Calculated properties

With PBEsol on r2SCAN geometries, we obtain for Bi diffusing by the vacancy mechanism in Mo1 Si2 (space group I4/mmm) (on Si's site, paired with a vacancy of Si) (remark: not checked against measurements; activation energies built on it missed their lab check) an activation energy for migration within the (001) plane of 1.06 eV, an Em (3D), upper bound of 1.98 eV and an energy of the highest solute–vacancy exchange transition state above the lowest-energy solute–vacancy pair of 0.44 eV.